DFT results

Formula  Symmetry  System  Functional  Remark  Result
monoclinic HfO2  P2_1/c  N_O-H_i, charge +1, spin 1/2, on the O site with 3 Hf at a mean 2.08 Å, about C1 symmetry, nucleus: O with 3 Hf at 2.05 to 2.16 Å, 2.5 Å from the atom with the most spin  HSE  this charge is never the stable one; the sign means little, as η is near 1  C_Q(¹⁷O) 0.96 MHz; asymmetry parameter η 0.93
rutile TiO2  P4_2/mnm  H_i-H_i, charge +1, spin 1/2, about C1 symmetry, nucleus: O with 3 Ti at 1.85 to 2.04 Å, 2.04 Å from the atom with the most spin  PBEsol on HSE06 geometries  this charge is never the stable one; the sign means little, as η is near 1  C_Q(¹⁷O) -1.25 MHz